Computed values

crystal & space group & case & functional & remark & result \\
\hline
P63mc 4H-SiC with 1.56% substitution of Si by Pb (7.6×10²⁰ cm⁻³) & - & periodic array of neutral dopants, site beside 4 C (hexagonal), at the undoped r2SCAN lattice, site symmetry 3m, no spin-orbit coupling & TASK on r²SCAN geometries & not checked against measurements; another form is close in energy, and other methods may prefer it & number of free carriers per dopant atom in the host bands 0.00 \\
HF attack on a Si(OH)2F-OSiH3 cluster representing SiO2 with Si–O bond rupture in aqueous medium & - & 6 further explicit waters, etchant at 1 mol/L, associative path & ωB97M-V/SMD//B3LYP-D4 & this method missed its lab check & electronic energy of the reactant complex relative to the isolated reactants -55.1 kJ mol⁻¹; electronic energy of TS1 (Si–F bond formation) relative to the isolated reactants -41.1 kJ mol⁻¹; electronic energy of formation of the first intermediate (adduct) from the isolated reactants -68.4 kJ mol⁻¹; electronic energy change from the isolated reactants to transition state 2 (hydrogen transfer) -39.5 kJ mol⁻¹; electronic energy ΔE of intermediate 2 (adduct) referenced to the free reactants -39.9 kJ mol⁻¹; ΔEel of the Si–O bond-breaking transition state TS3 vs. separated reactants -38.9 kJ mol⁻¹ \\
low-density amorphous InGaZnO4 (5.53 g/cm³) & - & O atom (bonded to 1 In, 1 Ga and 1 Zn; 1.65 Å from the defect) at two interstitial H from a split H2 (charge 0; as one H on metal and a hydroxyl; the metals nearest to either H are Zn at 1.7 Å, Zn at 1.7 Å, Zn at 2.3 Å, Ga at 2.4 Å and Ga at 2.6 Å) & HSE06 on r²SCAN geometries & such values missed their lab check; a learned potential made the glass & nuclear quadrupole coupling constant C_Q of ¹⁷O 5.07 MHz \\
amorphous oxide of In and Ga in the atomic ratio 2:1 & - & Ga atom (bonded to 5 O; 3.50 Å from the defect) at interstitial H (charge +1; as a hydroxyl; nearest metals In at 2.3 Å, In at 2.6 Å, In at 2.7 Å, In at 2.7 Å and Ga at 3.0 Å) & r²SCAN & not checked against measurements; a learned potential made the glass; without the cell's charged background, about 0.2 eV higher per unit of positive charge; with the core hole its sign may differ & initial-state Ga 1s core-level shift (CLS) from the mean Ga binding energy in the defect-free film -0.05 eV; defect-induced initial-state shift in the Ga 1s binding energy of the same atom -0.04 eV \\
RhAl & Pm-3m & vacancy-mediated migration of Pt, on Rh's site, paired with a vacancy of Rh & optB86b-vdW on r²SCAN geometries & not checked against measurements & solute–vacancy binding energy (positive = attractive) 0.28 eV \\
the reaction Cu(iPr-amd)* + H* → Cu* + HiPr-amd* on Al/Cu-terminated η2-CuAl(001) (axes b < c < a) & - & HiPr-amd: N,N'-diisopropylacetamidine, iPr-amd: N,N'-diisopropylacetamidinate & optB88-vdW//rev-vdW-DF2 & this method puts whole depositions too far uphill & energy of reaction with all species adsorbed separately 0.17 eV \\
perovskite CaTiO3:(La,K) with 1 La and 1 K on the Ca sublattice, 8 formula units & - & lowest arrangement found, stress-free, space group R3, pseudocubic axes a ≤ b ≤ c & r²SCAN+rVV10 & not checked against measurements & cell parameter a 3.843 Å; b-axis lattice constant 3.843 Å; c lattice parameter 3.843 Å; formula-unit volume 56.76 Å³ \\
short-circuited Rh/o-Hf0.5Zr0.5O2/Rh heterostructure (polar Pca2_1 phase, all layers (001)-oriented) & - & 8 cation planes thick, ordered alloy, fcc Rh strained to fit the film, abrupt single-domain model, polarization counted from cubic fluorite & PBEsol in Quantum ESPRESSO on r²SCAN+rVV10 geometries & the same calculation in HSE06 missed its lab check; the electrode is strained by up to 6.2%; an electrode reconstructed & electron Schottky barrier height with polarization pointing away from the interface 1.87 eV; electron Schottky barrier height with polarization pointing toward the interface 2.53 eV; hole barrier height for polarization directed away from the interface 2.18 eV; depth of the valence-band maximum below the electrode Fermi level (P toward the interface) 1.52 eV \\
Mn_5 adsorbed on the (2×2) O(hcp)/Ru(0001) surface at 0.25 ML O coverage & - & lowest flat-lying form & r²SCAN+rVV10 & the slab's magnetism may be an artefact & smallest Mn-Mn separation within the cluster 2.61 Å; d_min(O_surf) 1.93 Å; cluster net charge from Bader analysis 2.64 e; cluster net spin magnetic moment from Hirshfeld analysis 4.1 μB; cluster–support adhesion energy, E_adh (gas-phase cluster fixed in the adsorbed geometry as reference, positive for binding) 12.50 eV \\
outward diffusion of F at the W(100) surface & - & 1.2 F atoms/nm², from its most stable site up to 2.15 Å deep to that on the surface & r²SCAN+rVV10 on rescaled rev-vdW-DF2 geometries & not checked against measurements & overall energy barrier without zero-point correction 0.36 eV \\
the reaction Ir(EtCp)(cod)* → Ir(EtCp)* + cod* on Ir(111) precovered with 3.7 NH per nm² & - & 1.61 nm² cell, cod: 1,5-cyclooctadiene & harmonic transition-state theory on rev-vdW-DF2 & this method missed its lab check on clean surfaces' barriers; the layer has a lower arrangement that the search missed; the search may have missed a lower arrangement of the layer; only an estimate, as no saddle converged; may be too fast, as any rise to the separated fragments isn't counted; DFT didn't follow the whole path & lg(k_fwd/s⁻¹) at 200 °C -8.1; lg(k_fwd/s⁻¹) at 300 °C -4.4; lg(k_fwd/s⁻¹) at 400 °C -1.7; log10 of the reactive sticking coefficient at 300 °C, neglecting site blocking by the layer -13.3 \\
3-atom palladium nucleus on the clean GaAs(110) surface & - & lowest form found, unreacted with the surface & rev-vdW-DF2 & the same calculation in r2SCAN+rVV10 missed its lab check; an atom lies within the surface; a much lower form may have been missed; rests on an intact structure that is metastable against reacting with the surface; the heaped form may be barely stable, or a saddle; the flat form isn't level & energy per atom to break the cluster up completely into isolated adatoms on the surface -0.03 eV; detachment energy of one atom to an isolated adatom 0.12 eV; energy per atom relative to the bulk metal 0.48 eV; Eb = (E_slab + n E_atom − E_cluster/slab)/n 3.55 eV \\
bare (110) surface of rutile TiO2 & - & O atom (in C2H3O2; bonded to C, and to Ti of the surface; one of 2 alike) of reacted acetic acid (split into C2H3O2 (on Ti) and H (on O)), coverage 0.87 per nm² & HSE06 ΔSCF on r²SCAN+rVV10 geometries & other products may be lower & O 1s core-level binding energy (CLBE, from the surface's pre-adsorption vacuum level, aligned to one measured peak) 537.93 eV; O 1s core-level shift with respect to the substrate line 1.78 eV \\
gaseous P(NMe2)2 & - & name: bis(dimethylamido)phosphorus & G0W0@ωB97X-D3(BJ)//ωB97X-D3(BJ) & not checked against measurements & vertical ionization energy from occupied level 1 (counted from the HOMO, degenerate levels as one) 6.3 eV; vertical ionization energy from occupied level 2 (counted from the HOMO, degenerate levels as one) 8.1 eV; vertical ionization energy from occupied level 3 (counted from the HOMO, degenerate levels as one) 8.6 eV; vertical ionization energy from occupied level 4 (counted from the HOMO, degenerate levels as one) 9.6 eV; vertical ionization energy from occupied level 5 (counted from the HOMO, degenerate levels as one) 10.3 eV; vertical ionization energy from occupied level 6 (counted from the HOMO, degenerate levels as one) 10.6 eV \\
reaction AlCl3* → AlCl2* + Cl* on Al-terminated RuAl(100) precovered with 2.5 Me-amd per nm² & - & 1.61 nm² cell, Me-amd: N,N'-dimethylacetamidinate & harmonic transition-state theory on optB88-vdW//rev-vdW-DF2 & the same calculation in rev-vdW-DF2 missed its lab check on clean surfaces' barriers; the layer rearranges into a higher form than its reference, and a lower one may exist; the barrier may be too high, as the path starts above the reactants' lowest state; the saddle has no imaginary mode on a rigid slab; may be too fast, as any rise to the separated fragments isn't counted & lg(k_fwd/s⁻¹) at 200 °C 7.2; lg(k_fwd/s⁻¹) at 300 °C 8.1; lg(k_fwd/s⁻¹) at 400 °C 8.8 \\
SiCl4* on Mo3Si(110) (Si-terminated) with 17.7 Mo per nm² pre-adsorbed & - & 1.35 nm² cell & optB88-vdW//rev-vdW-DF2 & the same calculation in rev-vdW-DF2 missed its lab check on clean surfaces; an adsorbed state may be short-lived; it may split as it lands & ΔE_ads (negative for stable adsorption) -0.85 eV \\